Simulation summary

According to r2SCAN + transition-state theory, interstitial H in amorphous In-Zn oxide (In:Zn = 2:1) (168-atom sample no. 2) (remark: a learned potential made the glass; not checked against measurements) has a proton-to-deuteron diffusion coefficient ratio at 100 °C of 2.1, a proton-to-deuteron diffusion coefficient ratio at 200 °C of 1.8, a proton-to-deuteron diffusion coefficient ratio at 300 °C of 1.6 and a proton-to-deuteron diffusion coefficient ratio at 400 °C of 1.5. At the r2SCAN-D4/SMD//B3LYP-D4 level, aqueous-phase scission of the silicon–nitrogen bond in Si(OH)3-NHBH2 (a molecular model for SiBN) by HF (3 added explicit waters, c(etchant) = 1 mol/L, along the associative path) (remark: this method missed its lab check; the change with temperature is unreliable; ωB97M-V's Si-N barriers are far below those from measured etch rates) shows a common logarithm of the transition-state theory (TST) rate per bond per second in 1 molar etchant at 80 °C of 2.3. At the scalar-relativistic Hartree-Fock level, an isolated neutral H–Ni atom pair (state: lowest found, energy reference: free atoms) (remark: not checked against measurements) shows an interaction energy ΔE_int at 0.25 Å of 398.2 eV, an interaction energy ΔE_int at 0.3 Å of 257.0 eV, an interaction energy ΔE_int at 0.35 Å of 170.9 eV, an interaction energy ΔE_int at 0.4 Å of 116.9 eV, an interaction energy ΔE_int at 0.45 Å of 82.03 eV and an interaction energy ΔE_int at 0.5 Å of 58.97 eV. At the r2SCAN meta-GGA level, the N_O defect in a-In-Ga-Zn-O with a cation ratio of In:Ga:Zn = 10:1:1 (O site, original bond lengths 1.87 Å (Ga), 2.19 Å (In), 2.31 Å (In), Fermi energy at the CBM, relative to ½N2 and ½O2) (remark: a learned potential made the glass; not checked against measurements, and a related check on crystals missed; one site in one model) shows a charged-state formation energy (q = +1) of 5.21 eV. At the r2SCAN-D4//PBE0-D3(BJ) level, the gas-phase reaction In(iBu)3 → InH(iBu)2 + Me2C=CH2 (remark: not checked against measurements) shows a single-step enthalpy barrier at 298 K of 107.0 kJ/mol. According to r2SCAN+rVV10, a shorted capacitor of tetragonal (P4mm) BaTiO3 (001) between Ir(001) electrodes (16 cation planes thick, ending in TiO2 below and BaO above, fcc Ir strained to fit the film, abrupt single-domain model, polarized away from the top interface, planes counted from the interface that the polarization points away from) (remark: not checked against measurements) has an average cation Bader charge in cation layer 1 of 1.47 e, an average cation Bader charge in cation layer 2 of 2.26 e, an average cation Bader charge in cation layer 3 of 1.56 e, an average cation Bader charge in cation layer 4 of 2.29 e, an average cation Bader charge in cation layer 5 of 1.56 e and an average cation Bader charge in cation layer 6 of 2.29 e. At the r2SCAN meta-GGA level, a Mo substitutional on Zr (MoZr) in baddeleyite (zirconium oxide) (net magnetization 2 μB (q = 0), 3 μB (q = -1)) (remark: from an extrapolated curve; such values missed their lab check) shows a Franck–Condon relaxation energy in charge state -1 after a vertical transition from charge state 0 of 1.19 eV and a dimensionless Huang–Rhys coupling constant S for the defect relaxing in charge state -1 from its charge 0 geometry of 34. According to r2SCAN meta-GGA, the 11 non-hydroxyl O atoms (those within 4 Å of the defect) at interstitial H (charge -1; as a hydroxyl; nearest metals In at 2.6 Å, In at 2.6 Å, In at 2.8 Å, In at 2.9 Å and In at 3.0 Å) in In2O3 (amorphous) (remark: not checked against measurements; a learned potential made the glass; it may ionize in a larger cell; metals trap two of the electrons, and in HSE06 such forms are almost never as stable as charge +1; includes a lasting rearrangement of the glass; without the cell's charged background, about 0.2 eV higher per unit of positive charge) has a mean initial-state chemical shift in O 1s binding energy with respect to the same sites in the defect-free host of 0.07 eV. According to HSE06 on r2SCAN geometries, a Ga atom (with a share of the trapped electrons; neighbours O at 1.89, 2.01 and 2.05 Å; nearest metal Zn at 2.41 Å; 2.92 Å from the defect) at interstitial H (charge -1; as a hydroxyl; nearest metals Ga at 2.4 Å, Zn at 2.4 Å, Ga at 2.7 Å, Ga at 2.8 Å and Ga at 2.8 Å) in amorphous oxide of Ga and Zn in the atomic ratio 1:1 (remark: such values missed their lab check; a learned potential made the glass; metals trap two of the electrons, and in HSE06 such forms are almost never as stable as charge +1; includes a lasting rearrangement of the glass) has a gallium-71 quadrupolar coupling C_Q of -40.2 MHz and a quadrupolar asymmetry of 0.36. According to LAK on r2SCAN geometries, a Zn atom (bonded to 4 O; 3.11 Å from the defect) at an O vacancy (charge 0; the missing O was bonded to 1 In, 1 Ga and 1 Zn; nearest metals Ga at 1.6 Å, In at 1.8 Å, Zn at 1.9 Å, Zn at 3.1 Å and Zn at 3.1 Å) in low-density a-InGaZnO4 model with ρ = 5.53 g·cm⁻³ (remark: such values missed their lab check; a learned potential made the glass; includes a lasting rearrangement of the glass) has a nuclear quadrupole coupling constant C_Q of ⁶⁷Zn of -17.4 MHz. According to ωB97M-V//ωB97X-D3(BJ), gaseous RuO3F (name: fluorotrioxoruthenium) (remark: not checked against measurements; unsure, as CCSD(T) disagrees) has a vertical electron affinity (VEA) of 3.23 eV and an EA (adiabatic) of 3.70 eV. At the r2SCAN meta-GGA level, a P substitutional on Si (PSi) in β-silicon nitride (P63/m) (net magnetization 1 μB (q = -2), 0 μB (q = -3)) (remark: it has rearranged away from the named sites; one charge is never the lowest (negative U); such energies were too low in their lab check) shows a vertical electron photoionization energy of the defect in charge state -3 of 2.20 eV and a vertical photoluminescence energy for hole capture at charge -3 of 2.79 eV. At the HSE06 hybrid DFT level, interstitial H near the interface of amorphous HfO2 on amorphous InGaZnO4 (5.2 Å into the amorphous HfO2 from interface 1, bonded to 1 O at charge +1, bonded to 2 Hf at charge -1) (remark: one site in one model) shows a spin-only total magnetic moment of the supercell, charge state +1 of 0.00 μB, a shortest interatomic distance from the H atom to a bonded neighbour, O, charge state +1 of 0.979 angstrom and a net atomic charge on the H atom from IAO population analysis, charge state +1 of 0.38 e. At the r2SCAN-D4/SMD//B3LYP-D4 with no outer waters and a literature proton hydration energy level, the aqueous half-reaction [MoO2Cl2(OH)(H2O)]⁻ + e⁻ ⇌ [MoO2Cl2(OH)]²⁻ + H2O (remark: the same calculation in ωB97M-V/SMD missed its lab check; the method's mean absolute error on like measurements is 0.26 V) shows a standard half-cell reduction potential versus SHE of -0.63 V. According to rev-vdW-DF2, CHCHCH2O_ads on cobalt (0001) has a closest C(ads)–Co(surf) contact of 1.92 angstrom, a closest H(ads)–Co(surf) contact of 1.81 angstrom, a closest O(ads)–Co(surf) contact of 1.93 angstrom, a longest C-H bond length in the adsorbate of 1.16 angstrom, a length of the longest C-C bond within the adsorbed species of 1.51 angstrom and a r(C–O) within the adsorbate of 1.45 angstrom. At the DD-PBE0 on r2SCAN+rVV10 geometries level, anatase-type TiO2 (strained (001) film, lattice-matched in plane to CaRuO3, I41/amd structure) (remark: not checked against measurements) shows a calculated bandgap of 3.38 eV. According to HSE06 hybrid DFT, Ge on Hf's site in HfSiO4 (I41/amd) (in its lowest form at each charge) (remark: not checked against measurements) has a (0/2-) charge transition level above the VBM of 3.93 eV, a pressure coefficient of the (0/-2) charge transition level with respect to the valence band edge of 63 meV/GPa and a pressure coefficient of the (0/-2) transition level relative to the conduction band, as depth below the CBM of -39 meV/GPa. According to transition-state theory on ωB97M-V//r2SCAN+rVV10, the reaction O-[C5H13O2Si]* + Ru(EtCp)2 → O-Ru(EtCp)* + [C5H13O2Si]EtCp* (Ru(EtCp)2 = bis(ethylcyclopentadienyl)ruthenium) at a full inhibitor layer of trimethoxy(propyl)silane (bound by Si(nPr)(OMe)3 + H* → SiC5H13O2* + CH4O; 2.5 per nm²), less one molecule per cell, on a-HfO2 slab with 6.7 surface OH per nm² (in-plane cell area 1.19 nm², pressure of the gas 10 Pa) (remark: not checked against measurements; from a constrained structure, not a true saddle; one patch of a glass that a learned potential made; with estimated vibrations) has a log10 of the surface reaction rate constant relative to the adsorbed state, k in s⁻¹, T = 250 °C of -45.8. According to PBE0-D3(BJ)/SMD//B3LYP-D4, the aqueous cleavage of the Si-O bond of Si(OH)2-O in the ring Si(OH)2O(Si(OH)2O) (a cluster model of strained SiO2) by H3PO4 (3 added explicit waters, c(etchant) = 1 mol/L, along the associative path) (remark: this method missed its lab check) has a ΔG(separated reactants → reactant complex) at 25 °C of 5.1 kJ/mol, a Gibbs free energy of the first intermediate (adduct) relative to the separated reactants at 25 °C of -4.8 kJ/mol, a ΔG(separated reactants → TS2) at 25 °C (H transfer) of -0.7 kJ/mol, a Gibbs energy ΔG of the 2nd intermediate (addition complex) relative to the infinitely separated reactants at 25 °C of 3.5 kJ/mol, a Gibbs energy ΔG at 25 °C of the third TS referenced to the separated reactants (Si–O bond rupture accompanied by 3 hydrogen transfers) of 7.5 kJ/mol and a G(product complex) − G(separated reactants) at 25 °C of -74.4 kJ/mol. At the CCSD(T)//ωB97X-D3(BJ) level, the gas-phase dissociative electron attachment e⁻ + PbMe → Pb⁻ + CH3 (remark: not checked against measurements) shows a reaction threshold energy from thermochemistry at 0 K of 1.04 eV. According to optB88-vdW//rev-vdW-DF2, the reaction CH2C* → CH2* + C* on Si-terminated C54-TiSi2(111) (remark: the same calculation in rev-vdW-DF2 missed its lab check) has a forward activation barrier from the adsorbed reactant of 1.26 eV. At the RPBE//rev-vdW-DF2 level, Ru(CH3NC(CH2)NCH3)(Me-amd)(CO)2 adsorbed on Ru(10-11) (Me-amd: N,N'-dimethylacetamidinate) (remark: the same calculation in rev-vdW-DF2 missed its lab check) shows a formation energy E_f with respect to solid ruthenium and gaseous CH4, NH3, H2O and H2 of 14.37 eV. At the r2SCAN meta-GGA level, a Cu substitutional on Ga (CuGa) in zincblende gallium(III) phosphide (F-43m) (minimum-energy configuration at every charge state) (remark: not checked against measurements) shows a P_min (q = -1, E_F at VBM), lowest principal value of the elastic dipole tensor P_ij (P > 0 for expansion) of -6.5 eV, an intermediate principal value of the force dipole tensor (elastic dipole, positive for dilation of the crystal) in the -1 charge state, E_F at the valence band top of -1.5 eV and a maximum eigenvalue of the elastic dipole tensor P_ij for q = -1 and E_F = E_VBM (positive = expansive) of -1.5 eV. At the r2SCAN+rVV10 level, the reaction H(surface) + HI(g) → I(surface) + H2(g) on Si(100)-(2×1):H (one H on each dimer atom) with 1.7 H per nm² replaced by I (in-plane supercell area: 1.18 nm2) (remark: this method missed its lab check on metals) shows a mean ΔE_rxn from zero up to this coverage of -0.96 eV and a ΔE_r averaged over the coverage interval starting at 0.8 nm⁻² and ending at this coverage of -0.96 eV.